Computed values

Task: estimate the r2SCAN result for triclinic zirconium(II) fluoride (P1̄).
Answer: largest atomic moment 0.27 μB, magnetisation 0.00 T and lead of parallel spins over the best other order -18 meV per magnetic atom